{"formula": "the reaction Al(CH3CH(CH2)CH3)3Cl* → Al(CH3CH(CH2)CH3)2Cl* + CH3CH(CH2)CH3* on Al/Sc-terminated Al3Sc(111)", "xc": "r2SCAN+rVV10//rev-vdW-DF2", "remark": "the same calculation in rev-vdW-DF2 missed its lab check", "activation barrier from the adsorbed reactant [eV]": 0.74}
{"formula": "the reaction Al(C2H5)2F* → Al(C2H5)F* + C2H5* on Al-terminated RuAl(100)", "xc": "RPBE//rev-vdW-DF2", "activation barrier from the adsorbed reactant [eV]": 0.78, "energy of the transition state relative to the gas-phase reactant [eV]": -0.23}
{"formula": "CH4* dissociation to CH3* + H* on the NiSi(111) surface exposing both Ni and Si", "xc": "optB88-vdW//rev-vdW-DF2", "remark": "the same calculation in rev-vdW-DF2 missed its lab check", "activation barrier from the adsorbed reactant [eV]": 1.33, "energy of the transition state relative to the gas-phase reactant [eV]": 1.13}
{"formula": "CH2NC(CH3)NCH* dissociation to CHNC(CH3)NCH* + H* on the CoAl(110) surface exposing both Al and Co", "xc": "optB88-vdW//rev-vdW-DF2", "remark": "the same calculation in rev-vdW-DF2 missed its lab check", "activation barrier from the adsorbed reactant [eV]": 0.41}
{"formula": "reaction H2* → 2 H* on Si-terminated HfSi(210) (axes b < c < a)", "xc": "optB88-vdW//rev-vdW-DF2", "remark": "the same calculation in rev-vdW-DF2 missed its lab check", "activation barrier from the adsorbed reactant [eV]": 0.62, "energy of the transition state relative to the gas-phase reactant [eV]": 0.25}
{"formula": "reaction Rh(Cp)* → Rh(cyclo[CCHCHCHCH])* + H* on Si-terminated MnP-type RhSi(011) (axes b < a < c)", "xc": "RPBE//rev-vdW-DF2", "remark": "the barrier may be too low, as DFT didn't follow the whole path", "activation barrier from the adsorbed reactant [eV]": 2.05}
{"formula": "reaction Ti(CH3)* → Ti* + CH3* on Al-terminated γ-TiAl(110)", "xc": "r2SCAN+rVV10//rev-vdW-DF2", "remark": "the same calculation in rev-vdW-DF2 missed its lab check; the energy of spin polarization is rev-vdW-DF2's; may be too high, as its change with spin is borrowed; the slab's lower magnetic state isn't used", "activation barrier from the adsorbed reactant [eV]": 1.19}
{"formula": "CH3CH2CH2C* dissociation to CH3CH2CHC* + H* on the NiAl(110) surface exposing both Al and Ni", "xc": "optB88-vdW//rev-vdW-DF2", "remark": "the same calculation in rev-vdW-DF2 missed its lab check", "activation barrier from the adsorbed reactant [eV]": 0.82}
{"formula": "reaction Mo((CH3)3CN)(N(CH3)2)2* → Mo(N(CH3)2)2* + (CH3)3CN* on Mo(110)", "xc": "RPBE//rev-vdW-DF2", "remark": "the saddle has no imaginary mode on a rigid slab", "activation barrier from the adsorbed reactant [eV]": 1.05}
{"formula": "SiI3* → SiI2* + I* on the Sc/Si-terminated ScSi(010) surface (lattice constants c < a < b)", "xc": "rev-vdW-DF2", "remark": "this method missed its lab check; the program warned about an electronic state; the saddle is mainly another motion than the bond's breaking; a reactant or product has no intact minimum; further bonds break past the saddle", "activation barrier from the adsorbed reactant [eV]": 0.26}
{"formula": "the reaction CHCHCHCHCH* → CHCHCCHCH* + H* on Si-terminated C49-TiSi2(021) (axes a < c < b)", "xc": "RPBE//rev-vdW-DF2", "remark": "the barrier may be too low, as DFT didn't follow the whole path", "activation barrier from the adsorbed reactant [eV]": 0.38}
{"formula": "the reaction HCOOH* → CHOH* + O* on Rh(111) precovered with 6.0 CO per nm²", "case": "1.01 nm² cell", "xc": "rev-vdW-DF2", "remark": "this method missed its lab check on clean surfaces' barriers", "activation barrier from the adsorbed reactant [eV]": 1.33, "reverse activation barrier from the separately adsorbed products [eV]": 0.75, "energy of the transition state relative to the gas-phase reactant [eV]": 0.33}